First-principles data

amorphous form of InGaZnO4, O atom (bonded to 1 In, 1 Ga and 1 Zn; 3.12 Å from the defect) at an O vacancy (charge +2; the missing O was bonded to 3 In and 1 Ga; nearest metals In at 2.1 Å, Ga at 2.3 Å, In at 2.5 Å, In at 3.0 Å and Ga at 3.3 Å) by r2SCAN (remark: such values missed their lab check; a learned potential made the glass; includes a lasting rearrangement of the glass) -> quadrupole coupling C_Q of ¹⁷O 5.41 MHz, field-gradient asymmetry η 0.40